rhombohedral Ga₄AlZn₃ [No. 166]
functional: r²SCAN
mean atomic volume: 16 Å³ per atom

monoclinic AuAg₃La₄ [No. 6]
functional: GGA-PBEsol
N(E) within ~0.4 eV of E_F: 0.956 states/eV per atom
excess enthalpy over a mechanical mixture of Pnma LaAu and Pnma LaAg: -2.658 meV per atom

orthorhombic CuBa₂O₃ [No. 71], Cu-site Sb, 1 out of 5
functional: PET-OMAD-S (machine-learned potential)
energy of substitution: -0.6 eV

Zr2TiS6 [C2/m]
functional: r²SCAN
remark: doubtful: it includes the strain energy of another functional's geometry
heat of formation: -1.7 eV/atom

Ba2V3O9 [P21], Mo substituting for V (site 2 of 3), 1 in 6
functional: HSE
net spin magnetic moment per cell: 3 μB

HfCoGe [Pnma]
functional: DFT-LDA
remark: doubtful: it includes the strain energy of another functional's geometry
heat of formation: -0.8 eV/atom

orthorhombic CN [No. 58], N-site Be, 1 out of 16
functional: r²SCAN
computed max. energy gap near E_F: 2.479 eV
computed HOMO-LUMO gap: 0.220 eV

tetragonal AlLa₅Se₈ [No. 82], neutral vacant La site (site 2 of 2), 28-site supercell
functional: HSE
computed max. energy gap near E_F: 1.139 eV
computed HOMO-LUMO gap: 0.000 eV

Pd7Cu4Ga [P-3m1]
functional: HSE
remark: doubtful: it includes the strain energy of another functional's geometry
heat of formation: -0.3 eV/atom

monoclinic PtSn₂TiS₈ [No. 10], neutral vacant S site (next to 2 Sn and 1 Ti), 24-atom supercell, referenced to the pure elements
functional: r2SCAN+D3(BJ)
formation energy E_f: 1.8 eV

triclinic Hg₄Mg₂Se₅S [No. 1]
functional: GGA-PBEsol
speed of sound (shear waves, polycrystal): 1.480 km s⁻¹
elastic-constant Debye temperature T_D: 165.1 K

orthorhombic ZnBaO₂ [No. 63], neutral vacant Zn site, 32-atom supercell, referenced to the pure elements
functional: r²SCAN
formation energy E_f: 4.9 eV

tetragonal AgCa₂ [No. 139]
functional: MACE-MPA-0 (machine-learned potential)
heat of formation: -0.2 eV/atom

triclinic WLuO₄Cl [No. 2]
functional: GGA-PBEsol
computed max. energy gap near E_F: 3.301 eV
computed HOMO-LUMO gap: 3.301 eV

cubic CuRa₂PoO₆ [No. 225], Po-site Br, 1 out of 4
functional: HSE
N(E) within ~0.4 eV of E_F: 0.116 states/eV per atom

KCuH2 [C2/m], (110) surface, 16.6 Å film
functional: PBEsol+D3(BJ)
E_vac − E_CBM: 1.7 eV